Simulation summary

monoclinic InGaZnO4 (P2/m), complex formed by lithium replacing zinc and fluorine replacing oxygen (Li(Zn)–F(O)), cations ordered, energetically most favourable configuration at each charge by HSE06 (remark: the supercell may bias an open shell's anisotropy; not checked against measurements) -> CTL (+2/+1) referenced to the valence band edge, cell volume changed hydrostatically by -1.5% 0.024 eV, CTL (+2/+1) referenced to the valence band edge, cell volume changed hydrostatically by +1.5% 0.166 eV, ε(+2/+1) − E_VBM under [100] uniaxial stress at -1% strain 0.104 eV, ε(+2/+1) − E_VBM under [100] uniaxial stress at +1% strain 0.091 eV
amorphous SiO2 surface bearing 4.1 OH groups per nm², reaction O-H* + Ru(EtCp)2 → O-Ru(EtCp)* + EtCpH (Ru(EtCp)2 = bis(ethylcyclopentadienyl)ruthenium) at a full inhibitor layer of hexamethyldisilazane (bound by SiMe3(NHSiMe3) + H* → SiC3H9* + SiC3H11N; 2.8 per nm²), at a gas pressure of 10 Pa, in a 1.45 nm² simulation cell by transition-state theory on ωB97M-V//r2SCAN+rVV10 (remark: not checked against measurements; from a constrained structure, not a true saddle; one patch of a glass that a learned potential made; the slab has a lower form; with estimated vibrations) -> lg(k/s⁻¹) for the reaction starting from the adsorbed state, 250 °C -45.0